Relaxed structures from a DFT study of interstitial Al at the Si core of the 90° Shockley partial in SiC (F-43m)

They can include metastable forms and reference structures, such as a clean host or a free molecule. Learned potentials proposed many of the starting structures, and made any amorphous part.

The defect in the dipole's cell (AlC288Si288, net moment 1 μB), relaxed in r2SCAN:
577
Lattice="15.0888 -15.1411 0.0158 16.9147 15.1411 -0.0209 0 0 12.3218" pbc="T T T"
C 8.443 -7.889 0.019
C 13.821 -7.885 0.008
C 19.133 -7.866 0.005
Si 10.245 -7.258 0.013
Si 15.605 -7.253 0.008
Si 20.903 -7.251 0.009
C 10.282 -5.356 0.013
C 15.645 -5.365 0.009
C 20.926 -5.381 0.012
Si 22.699 -4.787 0.028
Si 6.593 -4.714 0.008
Si 12.096 -4.726 0.013
Si 17.432 -4.733 0.008
C 22.753 -2.903 0.027
C 27.843 -2.919 0.006
C 12.213 -2.835 0.019
C 17.542 -2.845 0.005
Si 8.305 -2.185 0.025
Si 14.052 -2.201 0.014
C 14.344 -0.317 0.024
Si 16.127 0.323 0.005
Si 6.036 0.365 0.022
C 16.297 2.213 0.006
C 27.264 2.155 0.002
C 11.096 2.361 0.013
Si 18.095 2.843 0
Si 12.852 2.907 0.011
C 18.162 4.734 0.004
C 23.55 4.679 0.029
C 7.575 4.809 0
C 12.88 4.771 0.014
Si 25.351 5.326 0.005
Si 9.347 5.399 0.004
Si 14.643 5.381 0.009
Si 19.955 5.353 0.006
C 9.341 7.247 0.008
C 14.642 7.258 0.01
C 19.967 7.251 0.002
Si 11.107 7.855 0.026
Si 16.406 7.888 0.002
Si 21.755 7.881 0.006
C 16.364 9.775 -0.005
C 21.725 9.782 -0.005
Si 12.827 10.354 0.007
Si 18.127 10.408 -0.01
Si 10.982 0.511 0.093
Si 23.544 2.754 0.065
C 11.081 9.715 0.052
Si 24.521 -2.326 0.172
C 7.712 -0.383 0.153
C 25.056 -0.503 0.605
C 26.588 -0.496 1.313
Si 8.758 0.492 1.318
C 13.045 -12.938 1.539
Si 14.803 -12.295 1.54
C 14.733 -10.407 1.545
C 20.02 -10.355 1.531
Si 16.498 -9.768 1.544
C 16.488 -7.884 1.547
Si 18.257 -7.247 1.548
C 18.291 -5.368 1.549
C 7.549 -5.306 1.548
Si 9.376 -4.689 1.528
C 20.151 -2.871 1.545
C 3.809 -2.82 1.547
C 9.423 -2.772 1.488
Si 11.343 -2.166 1.532
Si 16.708 -2.205 1.547
Si 5.586 -2.14 1.548
C 22.175 -0.384 1.493
C 16.966 -0.32 1.534
Si 3.421 0.344 1.534
Si 18.779 0.31 1.504
Si 30.164 0.31 1.497
C 3.24 2.234 1.519
C 18.973 2.2 1.533
C 8.462 2.321 1.506
Si 20.802 2.804 1.536
Si 4.958 2.921 1.506
Si 15.445 2.85 1.547
Si 10.221 2.951 1.546
C 15.504 4.738 1.548
C 20.852 4.709 1.545
C 26.243 4.662 1.539
Si 6.685 5.419 1.524
Si 17.284 5.368 1.544
C 22.668 7.249 1.549
C 17.293 7.259 1.543
Si 19.072 7.888 1.54
C 19.037 9.784 1.534
Si 15.461 10.393 1.536
Si 20.815 10.426 1.532
C 15.366 12.279 1.519
Si 17.102 12.928 1.513
C 16.879 14.82 1.491
Si 11.13 -9.811 1.553
C 11.133 -7.9 1.554
C 21.771 -7.872 1.551
Si 12.93 -7.26 1.553
Si 23.544 -7.289 1.56
Si 7.545 -7.239 1.56
C 12.972 -5.361 1.556
C 23.541 -5.445 1.566
Si 20.065 -4.753 1.553
Si 25.291 -4.838 1.629
Si 14.776 -4.733 1.552
C 14.892 -2.843 1.556
Si 21.925 -2.273 1.558
Si 26.963 -2.332 1.554
C 5.217 -0.256 1.554
C 11.752 -0.292 1.578
Si 13.526 0.331 1.556
C 13.664 2.222 1.551
Si 26.265 2.724 1.55
C 10.225 4.796 1.551
Si 22.656 5.326 1.568
Si 11.999 5.382 1.553
C 11.991 7.243 1.563
Si 13.752 7.872 1.551
C 13.713 9.748 1.55
C 25.262 -2.996 1.717
C 24.385 2.105 1.657
Si 23.921 0.23 1.87
C 9.193 -0.302 2.92
Si 8.615 -2.129 3.043
C 29.27 -0.339 2.999
Si 21.347 0.267 3.024
Si 27.395 0.261 2.958
Si 7.558 2.969 3.026
C 15.698 -12.926 3.079
Si 17.444 -12.28 3.079
C 12.048 -10.427 3.089
C 17.386 -10.399 3.084
Si 13.829 -9.783 3.087
Si 19.139 -9.753 3.083
C 8.443 -7.889 3.098
C 13.822 -7.89 3.091
C 19.127 -7.885 3.089
Si 15.605 -7.256 3.089
Si 20.891 -7.271 3.093
Si 10.24 -7.243 3.091
C 15.646 -5.368 3.092
C 20.902 -5.417 3.095
C 10.264 -5.322 3.085
Si 22.668 -4.847 3.1
Si 12.086 -4.714 3.092
Si 17.431 -4.734 3.09
Si 6.651 -4.639 3.087
C 22.676 -3.022 3.094
C 27.844 -2.907 3.101
C 12.175 -2.812 3.098
C 17.54 -2.849 3.088
C 6.644 -2.657 3.076
Si 2.848 -2.199 3.074
Si 14.039 -2.196 3.094
Si 19.329 -2.224 3.084
C 2.571 -0.309 3.053
C 14.323 -0.313 3.102
C 19.557 -0.336 3.064
Si 0.789 0.322 3.052
Si 16.129 0.322 3.083
Si 10.928 0.355 3.105
Si 5.938 0.515 3.096
C 11.035 2.239 3.077
C 16.3 2.212 3.084
C 21.665 2.155 3.099
C 27.239 2.16 3.062
C 5.798 2.374 3.05
Si 18.099 2.841 3.078
Si 29.025 2.816 3.056
Si 12.813 2.858 3.087
C 12.854 4.735 3.091
C 18.167 4.735 3.082
C 23.548 4.679 3.129
C 7.575 4.811 3.057
Si 25.352 5.324 3.087
Si 9.343 5.401 3.084
Si 14.628 5.363 3.088
Si 19.963 5.357 3.084
C 14.631 7.243 3.089
C 9.338 7.25 3.091
C 19.979 7.264 3.08
Si 11.108 7.845 3.108
Si 16.398 7.88 3.082
Si 21.773 7.903 3.084
C 11.089 9.696 3.133
C 16.356 9.767 3.076
C 21.761 9.83 3.072
Si 12.825 10.355 3.096
Si 18.119 10.402 3.07
C 18.012 12.291 3.056
Si 14.459 12.913 3.051
Si 23.534 2.755 3.186
Si 24.356 -2.351 3.27
C 23.848 -0.518 3.732
Si 8.04 0.511 4.043
C 22.311 -0.505 4.408
C 26.732 -0.385 4.545
C 8.424 2.293 4.548
C 13.028 -12.942 4.617
Si 14.794 -12.3 4.619
C 14.728 -10.411 4.627
C 20.022 -10.362 4.634
Si 11.147 -9.784 4.632
Si 16.495 -9.771 4.626
C 11.14 -7.877 4.632
C 16.485 -7.887 4.63
C 21.777 -7.889 4.636
Si 18.254 -7.252 4.629
Si 23.546 -7.29 4.648
Si 7.544 -7.235 4.636
Si 12.933 -7.25 4.63
C 12.971 -5.352 4.631
C 18.286 -5.376 4.631
C 7.549 -5.3 4.631
Si 20.059 -4.767 4.632
Si 9.372 -4.679 4.63
Si 14.776 -4.73 4.632
C 20.138 -2.895 4.628
C 3.798 -2.829 4.609
C 9.419 -2.753 4.631
C 14.889 -2.842 4.632
Si 21.907 -2.33 4.617
Si 26.956 -2.277 4.632
Si 16.703 -2.204 4.628
Si 5.565 -2.138 4.598
C 5.112 -0.269 4.578
C 16.947 -0.318 4.627
Si 3.37 0.339 4.596
Si 13.497 0.335 4.639
Si 18.751 0.315 4.608
Si 30.134 0.306 4.561
C 3.233 2.233 4.605
C 13.655 2.221 4.629
C 18.958 2.205 4.622
Si 15.442 2.848 4.623
Si 20.781 2.819 4.624
Si 26.336 2.804 4.636
Si 4.954 2.916 4.603
Si 10.193 2.896 4.601
C 15.501 4.735 4.627
C 20.844 4.72 4.629
C 26.279 4.708 4.622
C 10.214 4.757 4.618
Si 22.65 5.339 4.649
Si 6.693 5.394 4.61
Si 11.988 5.366 4.632
Si 17.283 5.364 4.623
C 11.985 7.229 4.644
C 17.292 7.255 4.622
C 22.666 7.258 4.629
Si 13.748 7.862 4.631
Si 19.072 7.884 4.619
C 13.712 9.736 4.629
C 19.034 9.779 4.61
Si 15.458 10.391 4.615
Si 20.811 10.42 4.608
C 15.36 12.28 4.598
Si 17.096 12.927 4.592
C 16.859 14.82 4.564
C 23.543 -5.436 4.652
Si 25.299 -4.832 4.688
C 25.276 -2.98 4.742
Si 11.322 -2.167 4.655
C 11.67 -0.286 4.666
C 24.557 2.139 4.741
Si 24.987 0.256 4.954
C 7.676 -0.375 5.598
Si 8.3 -2.168 6.066
C 2.57 -0.314 6.141
C 19.643 -0.339 6.106
C 29.353 -0.344 6.121
Si 0.779 0.318 6.138
Si 5.975 0.349 6.069
Si 21.518 0.258 6.051
Si 27.561 0.26 6.08
C 5.852 2.246 6.128
C 21.695 2.157 6.14
Si 7.561 2.904 6.107
C 7.583 4.756 6.149
Si 18.123 10.404 6.15
C 18.02 12.293 6.137
Si 14.464 12.903 6.14
C 15.695 -12.928 6.159
Si 17.44 -12.281 6.158
C 12.051 -10.418 6.172
C 17.387 -10.396 6.165
Si 13.831 -9.778 6.17
Si 19.138 -9.739 6.164
C 8.443 -7.881 6.178
C 13.821 -7.884 6.172
C 19.133 -7.87 6.17
Si 15.605 -7.253 6.171
Si 20.903 -7.258 6.173
Si 10.24 -7.241 6.173
C 15.644 -5.365 6.173
C 20.926 -5.387 6.175
C 10.27 -5.323 6.168
Si 22.698 -4.79 6.19
Si 6.594 -4.705 6.17
Si 12.092 -4.714 6.174
Si 17.431 -4.733 6.17
C 22.753 -2.906 6.189
C 27.841 -2.923 6.168
C 6.506 -2.811 6.158
C 12.197 -2.821 6.177
C 17.541 -2.846 6.167
Si 2.86 -2.201 6.153
Si 14.041 -2.199 6.173
Si 19.339 -2.22 6.159
C 14.31 -0.313 6.177
Si 16.111 0.324 6.163
Si 11.027 0.49 6.216
C 16.29 2.213 6.166
C 27.264 2.154 6.165
C 11.081 2.338 6.163
Si 18.091 2.843 6.16
Si 23.545 2.755 6.226
Si 29.037 2.828 6.152
Si 12.844 2.902 6.169
C 18.16 4.734 6.165
C 23.551 4.682 6.19
C 12.871 4.762 6.173
Si 25.351 5.33 6.165
Si 9.348 5.369 6.161
Si 14.637 5.376 6.168
Si 19.955 5.353 6.167
C 9.339 7.224 6.168
C 14.636 7.252 6.17
C 19.968 7.252 6.163
Si 11.103 7.843 6.187
Si 16.402 7.884 6.162
Si 21.756 7.884 6.166
C 11.079 9.705 6.212
C 16.36 9.77 6.156
C 21.726 9.786 6.153
Si 12.824 10.349 6.168
Si 24.521 -2.328 6.333
Si 8.836 0.431 6.645
C 25.055 -0.504 6.766
C 26.587 -0.498 7.475
C 9.392 -2.691 7.641
C 5.223 -0.276 7.649
C 13.047 -12.938 7.703
Si 14.805 -12.296 7.704
C 14.734 -10.408 7.708
C 20.026 -10.37 7.692
Si 11.128 -9.805 7.713
Si 16.5 -9.77 7.707
C 11.129 -7.888 7.712
C 16.488 -7.885 7.71
C 21.777 -7.896 7.708
Si 12.928 -7.253 7.713
Si 23.545 -7.301 7.719
Si 7.545 -7.234 7.72
Si 18.257 -7.249 7.71
C 23.541 -5.454 7.725
C 12.966 -5.353 7.716
C 18.291 -5.37 7.71
C 7.548 -5.297 7.708
Si 20.065 -4.754 7.713
Si 9.361 -4.653 7.687
Si 14.772 -4.73 7.713
C 20.151 -2.872 7.706
C 3.812 -2.823 7.705
C 14.885 -2.839 7.715
Si 21.924 -2.274 7.718
Si 26.962 -2.334 7.715
Si 5.592 -2.155 7.707
Si 16.703 -2.203 7.706
Si 11.325 -2.146 7.696
C 22.175 -0.384 7.653
C 11.724 -0.278 7.747
C 16.957 -0.319 7.69
Si 3.417 0.335 7.659
Si 13.513 0.337 7.729
Si 18.775 0.311 7.662
Si 30.165 0.309 7.666
C 3.246 2.226 7.675
C 8.461 2.223 7.662
C 13.655 2.224 7.714
C 18.971 2.2 7.693
Si 26.265 2.726 7.712
Si 20.801 2.804 7.696
Si 4.964 2.908 7.665
Si 10.229 2.909 7.722
Si 15.44 2.851 7.709
C 15.502 4.737 7.708
C 20.852 4.71 7.705
C 26.243 4.665 7.699
C 10.217 4.762 7.713
Si 22.657 5.328 7.729
Si 6.695 5.388 7.685
Si 11.993 5.368 7.716
Si 17.282 5.367 7.705
C 11.986 7.232 7.724
C 17.292 7.258 7.703
C 22.669 7.253 7.709
Si 13.748 7.867 7.712
Si 19.072 7.887 7.701
C 13.711 9.744 7.712
C 19.037 9.783 7.694
Si 15.46 10.391 7.697
Si 20.815 10.423 7.691
C 15.366 12.277 7.681
Si 17.103 12.927 7.676
C 16.881 14.819 7.667
Si 25.29 -4.843 7.79
C 24.385 2.105 7.817
C 25.261 -3 7.877
Si 23.921 0.23 8.03
Si 8.071 0.434 8.615
Si 27.396 0.262 9.121
C 15.71 -12.928 9.241
Si 17.456 -12.286 9.241
C 12.048 -10.425 9.248
C 17.392 -10.404 9.245
Si 13.829 -9.782 9.247
Si 19.145 -9.76 9.245
C 13.821 -7.888 9.249
C 19.13 -7.89 9.248
Si 15.604 -7.255 9.249
Si 20.894 -7.277 9.249
Si 10.236 -7.233 9.249
C 10.255 -5.301 9.245
Si 17.43 -4.733 9.249
C 17.538 -2.848 9.246
C 6.65 -2.668 9.249
Si 2.865 -2.201 9.237
Si 19.328 -2.223 9.243
C 2.627 -0.306 9.223
C 19.556 -0.336 9.221
C 29.271 -0.34 9.164
Si 0.816 0.322 9.219
Si 16.128 0.323 9.243
Si 21.346 0.268 9.183
Si 5.917 0.5 9.199
C 16.3 2.213 9.244
C 27.24 2.16 9.223
C 5.807 2.354 9.222
Si 18.099 2.841 9.238
Si 29.026 2.817 9.217
C 18.167 4.736 9.242
C 7.583 4.784 9.222
Si 25.352 5.325 9.247
Si 9.348 5.395 9.248
Si 14.63 5.364 9.25
Si 19.963 5.357 9.245
C 9.338 7.245 9.25
C 19.979 7.264 9.241
Si 16.4 7.882 9.243
Si 21.773 7.902 9.246
C 16.36 9.77 9.237
C 21.763 9.829 9.234
Si 18.123 10.405 9.231
C 18.024 12.296 9.218
Si 14.46 12.914 9.213
C 8.442 -7.887 9.257
C 15.645 -5.367 9.25
C 20.903 -5.421 9.252
Si 22.668 -4.849 9.258
Si 12.08 -4.703 9.254
Si 6.654 -4.645 9.254
C 22.676 -3.024 9.254
C 27.845 -2.907 9.263
C 12.164 -2.801 9.261
Si 14.034 -2.191 9.257
Si 8.633 -2.147 9.288
C 14.325 -0.31 9.265
Si 10.946 0.348 9.317
C 11.032 2.239 9.266
C 21.664 2.156 9.259
Si 23.534 2.756 9.346
Si 7.569 2.934 9.26
Si 12.814 2.858 9.259
C 12.856 4.737 9.256
C 23.548 4.68 9.289
C 14.633 7.245 9.25
Si 11.109 7.844 9.269
C 11.089 9.695 9.294
Si 12.825 10.355 9.257
Si 24.356 -2.351 9.43
C 9.283 -0.388 9.584
C 23.847 -0.518 9.892
C 22.31 -0.505 10.568
C 26.731 -0.384 10.706
Si 30.144 0.307 10.72
C 16.878 14.822 10.725
C 13.032 -12.941 10.777
Si 14.8 -12.3 10.779
C 14.73 -10.411 10.786
C 20.029 -10.364 10.795
Si 11.147 -9.784 10.789
Si 16.497 -9.772 10.785
C 11.139 -7.878 10.787
C 16.486 -7.888 10.788
C 21.778 -7.882 10.791
Si 18.254 -7.252 10.787
Si 23.548 -7.285 10.806
Si 7.543 -7.241 10.799
Si 12.933 -7.249 10.788
C 12.971 -5.353 10.788
C 18.286 -5.376 10.789
C 23.544 -5.432 10.811
C 7.548 -5.313 10.796
Si 20.059 -4.767 10.789
Si 25.3 -4.829 10.849
Si 9.371 -4.697 10.819
Si 14.775 -4.729 10.79
C 20.137 -2.895 10.786
C 3.815 -2.821 10.775
C 14.89 -2.841 10.79
Si 21.907 -2.33 10.776
Si 26.957 -2.275 10.792
Si 5.595 -2.157 10.772
Si 11.329 -2.159 10.837
Si 16.704 -2.203 10.786
C 5.27 -0.266 10.764
C 16.953 -0.318 10.785
Si 3.447 0.341 10.768
Si 13.521 0.335 10.823
Si 18.753 0.315 10.767
C 3.254 2.23 10.771
C 13.666 2.224 10.796
C 18.959 2.205 10.782
C 8.457 2.385 10.788
Si 20.782 2.818 10.784
Si 26.336 2.804 10.796
Si 4.972 2.912 10.787
Si 15.448 2.851 10.786
Si 10.213 2.95 10.792
C 15.506 4.738 10.788
C 20.844 4.719 10.789
C 26.278 4.708 10.782
C 10.233 4.798 10.786
Si 22.649 5.337 10.81
Si 6.697 5.402 10.776
Si 12.001 5.385 10.798
Si 17.286 5.367 10.784
C 11.994 7.244 10.806
C 17.294 7.258 10.782
C 22.664 7.255 10.791
Si 13.754 7.871 10.792
Si 19.074 7.887 10.781
C 13.717 9.743 10.79
C 19.039 9.784 10.771
Si 15.462 10.396 10.776
Si 20.817 10.423 10.772
C 15.367 12.285 10.759
Si 17.105 12.93 10.753
C 25.276 -2.978 10.902
C 9.416 -2.793 10.866
C 11.735 -0.278 10.869
C 24.556 2.139 10.902
Si 24.986 0.257 11.114
Al 8.723 0.497 11.14
Si 21.519 0.258 12.212
Si 27.562 0.261 12.238
C 15.7 -12.927 12.318
Si 17.445 -12.282 12.321
C 12.051 -10.418 12.33
C 17.389 -10.396 12.324
Si 13.831 -9.779 12.328
Si 19.139 -9.735 12.324
C 6.505 -2.83 12.322
Si 2.871 -2.199 12.319
Si 19.34 -2.221 12.318
C 2.618 -0.309 12.302
C 19.645 -0.34 12.267
C 29.354 -0.342 12.276
Si 0.803 0.322 12.295
C 21.695 2.156 12.301
C 5.874 2.265 12.312
Si 29.037 2.828 12.31
Si 7.585 2.962 12.304
C 18.028 12.299 12.298
Si 14.466 12.906 12.299
